compound, space group, case, functional, computed bandgap [eV]
In8Te2Se3S3, Cm, -, HSE06@PBE, 1.00
monoclinic GaEuO3, C2/m, "uniaxial [100] strain of +1.6%, laterally clamped", GGA-PBEsol, 0.00